{"compound": "Cs9K3Mn2W4O24", "space_group": "P1", "method": "r2SCAN+U", "bulk modulus K [GPa]": 23}
{"compound": "tetragonal CdCa₄O₅", "space_group": "I4/mmm, #139", "system": "Na-on-Ca substitution (Na_Ca)", "method": "r2SCAN, against HSE06's band edges", "depth of the impurity acceptor level above the top of the valence band [eV]": 0.51, "deepest defect level measured from the nearest band edge [eV]": 0.51}
{"compound": "triclinic CrCuO₄", "space_group": "P-1, #2", "method": "r2SCAN+U+rVV10", "mean atomic volume [A^3/atom]": 13}
{"compound": "orthorhombic VRa₂O₂N₂H", "space_group": "Pnma, #62", "method": "HSE06", "calculated E_g [eV]": 4.4}
{"compound": "rhombohedral AuPt₇Sb₁₆", "space_group": "R-3, #148", "method": "r2SCAN+rVV10", "mean atomic volume [A^3/atom]": 23}
{"compound": "tetragonal SnGaSbO₆", "space_group": "P4₂nm, #102", "system": "elements: metals", "method": "r²SCAN", "minimum site-exchange energy of two unlike atoms [eV]": 0.25}
{"compound": "trigonal Pt₇Ni₂", "space_group": "P-31m, #162", "system": "(0001) surface, slab: large", "method": "RPBE", "DFT-RPBE adsorption energy E_ads of H [eV]": -0.11, "DFT-RPBE adsorption energy E_ads of S [eV]": -0.86, "RPBE adsorption energy of H relative to that of S [eV]": 0.74}
{"compound": "CaMgAl2Si2N6", "space_group": "Pc", "method": "r²SCAN", "G-modulus [GPa]": 108, "elastic modulus [GPa]": 273}
{"compound": "MgCdSn2As4", "space_group": "I-4", "method": "r2SCAN+rVV10", "elongation of the Wulff shape": 1.03, "Wulff shape flatness": 1, "fractional area of the dominant set of symmetry-equivalent faces on the Wulff polyhedron [%]": 33, "mean surface energy of the equilibrium morphology [J/m²]": 0.76, "formation energy of a 5 nm nanoparticle [eV per atom]": -0.127, "sphericity of the equilibrium crystal shape": 0.96}
{"compound": "trigonal Ti₂Zr₂Al₂Se₄S₇", "space_group": "P-3m1, #164", "system": "(0001) surface", "method": "vdW-DF3-opt2", "workfunction [eV]": 7.4}
{"compound": "rhombohedral OsSc₆NaI₁₂", "space_group": "R-3, #148", "method": "r²SCAN", "remark": "the magnetic order is undecided", "net magnetization [μB/atom]": 0.0}
{"compound": "RbNb5O13", "space_group": "Pbcm", "method": "r²SCAN", "ΔH_f [eV per atom]": -2.9}